crystal; symmetry; case; method; remark; Eb(solute–vacancy), with Eb > 0 for attraction [eV]
Nb2N; P-31m; Ir diffusion by exchange with a vacancy, substituting for Nb, as a complex with a vacant Nb site; optB86b-vdW on r2SCAN geometries; not checked against measurements; 0.54
TiSi; Pnma; Nb diffusion by exchange with a vacancy, on the Ti site, paired with a V_Ti, axes b < c < a; optB86b-vdW on r2SCAN geometries; not checked against measurements; 0.10